According to r²SCAN+rVV10, the band of the antisymmetric deformation of CH3 bonded to Si (2 modes per cell) at the reacting site after the step SiH3CH3(g) → SiH2CH3* + H* (at the two atoms of one dimer (bare Ge and bare Ge)) on Si(001)-(2×1) surface terminated with hydrogen except at the reaction site (slab model with a cell area of 2.4 nm²) (remark: not checked against measurements; this method's intensities are noisy on Si and Ge, and weak ones by twofold or more; the product may have lower forms) has an IR band intensity per simulation cell (electric field along the surface normal) of 11 km/mol. According to rev-vdW-DF2, the band of the rock of CH3 bonded to Si (mixed with the antisymmetric Si-C stretch of CH3 bonded to Si; the 2nd highest in wavenumber of 3 such; 6 modes per cell) on trimethylsilylated amorphous SiO<sub>2</sub> (2.1 OSiMe3 nm⁻², 2.1 OH nm⁻²) (slab model with a cell area of 1.5 nm²) (remark: not checked against measurements; one small patch, and a learned potential made the glass) has an IR band intensity per simulation cell (electric field along the surface normal) of 36 km/mol. At the DFT-PBEsol level, the band of the Si-N stretch of N bonded to two C, Hf and Si (mixed with the skeletal bend at N bonded to two C, Hf and Si; symmetric Si-C stretch of CH3 bonded to Si; one mode per cell) at the reacting site after the step O-H* + SiMe2(NMe2)2 → O-SiMe2(NMe2)* + HNMe2 on HfO<sub>2</sub>(-111) (monoclinic, hydroxylated, terminal OH 2.3/nm², bridging OH 2.3/nm²) (slab model with a cell area of 1.3 nm²) (remark: not checked against measurements; the product may have lower forms; rough, from few k-points) shows an IR band intensity per simulation cell (sum over both field directions parallel to the surface) of 46 km/mol. At the rev-vdW-DF2 level, the band of the N-H stretch of weakly hydrogen-bonded NH bonded to two Si (one mode per cell) at the reacting site before the step N-H* + SiMe2(NMe2)2 → N-SiMe2(NMe2)* + HNMe2 on β-Si<sub>3</sub>N<sub>4</sub>(0001) with surface densities of 6.0 nm⁻² for NH<sub>2</sub> and 6.0 nm⁻² for NH (slab model with a cell area of 1.5 nm²) (remark: not checked against measurements) shows an IR band intensity per simulation cell (electric field along the surface normal) of 12 km/mol.